tetragonal Ga2CuCo in I-4m2 | PET-OMat-S (machine-learned potential) (remark: without LO-TO splitting) | highest optical phonon frequency at Γ 224 cm-1